Calculations on ZnAuSr (Pnma) with MGGAC yield a density of electronic states g(E) within roughly 0.4 eV on either side of the Fermi level of 0.563 states/eV per atom.
Calculations on Zn₄Au₄LuYMg₂ (P2/m) (1 + 1 superlattice) with r²SCAN yield a density of electronic states g(E) within roughly 0.4 eV on either side of the Fermi level of 0.404 states/eV per atom.
With MS-PBEl, we obtain for EuKO₂ (R3̄m) a density of electronic states g(E) within roughly 0.4 eV on either side of the Fermi level of 0.598 states/eV per atom, a DOS spin polarization near E_F of 100 % and a largest on-site spin moment of 6.065 Bohr magnetons.
Calculations on HfNbSe2Te2 (P3m1) with LAK yield a density of electronic states g(E) within roughly 0.4 eV on either side of the Fermi level of 0.415 states/eV per atom.
Calculations on PtCo₃ (Pmmn) with MS-B86bl yield a density of electronic states g(E) within roughly 0.4 eV on either side of the Fermi level of 0.703 states/eV per atom, a DOS spin polarization near E_F of -56.20 % and a largest on-site spin moment of 1.898 Bohr magnetons.
With GGA-PBEsol, we obtain for RhCaSiN (P4/nmm) a density of electronic states g(E) within roughly 0.4 eV on either side of the Fermi level of 0.181 states/eV per atom.
With GGA-PBEsol, we obtain for CrHfTaC3 (Imm2) a density of electronic states g(E) within roughly 0.4 eV on either side of the Fermi level of 0.452 states/eV per atom, a DOS spin polarization near E_F of 38.56 % and a largest on-site spin moment of 1.914 Bohr magnetons.
Calculations on ZnCo₂Si (P4/mmm) with PBEsol+SOC yield a density of electronic states g(E) within roughly 0.4 eV on either side of the Fermi level of 0.517 states/eV per atom.
With MS2, we obtain for L12 Co₃Ta a density of electronic states g(E) within roughly 0.4 eV on either side of the Fermi level of 0.613 states/eV per atom.
With LDA, we obtain for AuHf₃ (P4/mmm) a density of electronic states g(E) within roughly 0.4 eV on either side of the Fermi level of 0.847 states/eV per atom.
Calculations on Ga₂Ni₂IrRuLi₂ (P4̄m2) (2 + 2 superlattice) with M11-L yield a density of electronic states g(E) within roughly 0.4 eV on either side of the Fermi level of 0.438 states/eV per atom.
With GGA-PBEsol, we obtain for Zr2Co2Ni (Immm) a density of electronic states g(E) within roughly 0.4 eV on either side of the Fermi level of 1.150 states/eV per atom.
Calculations on Fe3AlGe2 (P4/mmm) with GGA-PBEsol yield a density of electronic states g(E) within roughly 0.4 eV on either side of the Fermi level of 0.825 states/eV per atom.
Calculations on Mo2W2Ir2PtAg (Pm) (2 + 2 superlattice) with r²SCAN yield a density of electronic states g(E) within roughly 0.4 eV on either side of the Fermi level of 0.550 states/eV per atom.
With vdW-DF-cx, we obtain for In₂SbAs (P4/mmm) (1 + 1 superlattice) a density of electronic states g(E) within roughly 0.4 eV on either side of the Fermi level of 0.571 states/eV per atom.
With GGA-PBEsol, we obtain for MoFe3 (Cmcm) a density of electronic states g(E) within roughly 0.4 eV on either side of the Fermi level of 1.028 states/eV per atom, a DOS spin polarization near E_F of -6.66 % and a largest on-site spin moment of 2.317 Bohr magnetons.